DFT results

formula	case	method	smallest N-Cu spacing around the N solute [Å]	net atomic charge of the N solute (Bader) [e]	Voronoi volume of the N solute [Å3]
N impurity at the fcc Cu Σ9[1-10](111)/(-1-15) asymmetric tilt grain boundary	most stable site, solute coverage of 1 atom per 1.00 nm²	DFT (r2SCAN)	1.90	-1.22	7.9